DFT results

CHGNet 0.3.0 (machine-learned potential) gives Al3C3Sc (No. 194) (+1% [0001] uniaxial strain) an E_strained − E_unstrained of 0.613 meV per atom and a uniaxial tensile stress (negative in compression) of 1.829 GPa.